DFT results

Crystal & Space group & Case & Theory & Remark & Workfunction [eV] & measured \\
\hline
α-strontium disilicide & - & (001) facet, film 8.1 angstroms in thickness & optB86b-vdW & doubtful & 3.6 & - \\
Th$_{3}$Ge$_{2}$ & P4/mbm, tetragonal & (101) facet, film 3.6 angstroms in thickness & GGA-PBEsol & - & 3.5 & - \\
Ti3O2 & R-3c & (10-11) surface, 8.4 Å film & r²SCAN & - & 2.8 & - \\
rock-salt TiN & Fm-3m & (110) surface, 8.9 Å film & GGA-PBE & - & 3.0 & TiN (Fm-3m): work function 3.74 eV \\
tantalum diarsenide (TaAs$_{2}$) & C2/m, monoclinic & (001) facet, film 13.5 angstroms in thickness & GGA-PBEsol & - & 5.0 & - \\
dinickel boride (Ni$_{2}$B) & I4/mcm, tetragonal & (101) facet, film 6.4 angstroms in thickness & vdW-DF2 & - & 4.8 & - \\
Ti$_{2}$RuCu & P4/mmm, tetragonal & (110) facet, film 4.3 angstroms in thickness & r²SCAN & - & 4.2 & - \\
lead(II) chloride (PbCl$_{2}$) & - & substitutional Te impurity at the Cl site in a sheet, 12.5% Te doping & LAK & doubtful & 6.4 & - \\
TaWSe$_{4}$ & Cm, monoclinic & freestanding sheet, N = 2 layers & GGA-PBE & - & 5.3 & - \\
W$_{2}$FeB$_{2}$ & Immm, orthorhombic & (100) facet, film 11.1 angstroms in thickness & GGA-PBE & doubtful & 4.6 & - \\
Ca$_{3}$Au & Pnma, orthorhombic & (010) facet, film 14.6 angstroms in thickness & GGA-PBEsol & - & 2.7 & - \\
Pb3Si2C3 & - & As substituting for Pb (next to 1 C) in a sheet, 16.7% As & GGA-PBE & doubtful & 3.9 & - \\
CaGe & - & (001) film, about 8 Å thick & GGA-PBE & - & 3.3 & - \\
NaZnSb & - & (100) film, about 9 Å thick, with Hg for the outermost Zn & LDA & - & 3.7 & - \\
palladium monosilicide (PdSi) & P2$_{1}$3, cubic & (001) facet, film 4.9 angstroms in thickness & optB88-vdW & - & 4.8 & - \\
tantalum nickel selenide (Ta$_{2}$NiSe$_{5}$) & Cmcm, orthorhombic & freestanding sheet, 1-layer slab & GGA-PBE & - & 4.9 & - \\
HfNbC2 & Pmmn & (010) surface, 4.6 Å film & WC & - & 3.5 & - \\
nickel monosilicide (NiSi) & Pmmn, orthorhombic & (001) facet, film 14.0 angstroms in thickness & GGA-PBEsol & - & 4.6 & NiSi (Pnma): work function 4.82 eV \\
Ni$_{3}$Al$_{4}$ & C2/m, monoclinic & (001) facet, film 4.6 angstroms in thickness & LDA & - & 4.5 & - \\
InBi & - & (100) film, about 12 Å thick, with Sb for the outermost Bi & GGA-PBE & - & 4.1 & - \\
CuSnO$_{2}$ & P4mm, tetragonal & freestanding sheet, N = 2 layers & PBE+D3(BJ) & doubtful & 5.0 & - \\
ditantalum boride (Ta$_{2}$B) & Pbcn, orthorhombic & (001) facet, film 5.6 angstroms in thickness & GGA-PBE & - & 4.1 & - \\
CoFe & Imma, orthorhombic & (010) facet, film 4.0 angstroms in thickness & GGA-PBE & - & 3.5 & - \\
SnGeTeSe3 & - & sheet & GGA-PBEsol & doubtful & 5.5 & - \\